DFT results

Compound & System & Functional & Remark & Al 2p3/2 BE (vs. E_vac of the adsorbate-free surface, one-point calibration to experiment) [eV] \\
\hline
clean AlN(10-10) slab & surface Al atom (bonded to 3 N, and to N of the adsorbate; 0.1 Å below the adsorbate-free surface's top heavy atom) beside intact adsorbed NF3, at a coverage of 1.08/nm² & r2SCAN ΔSCF on r2SCAN+rVV10 geometries & its lab check passed, but had no case like this; its calibration, in a metal, may not carry over; at best metastable, as a reacted form is lower & 78.32 \\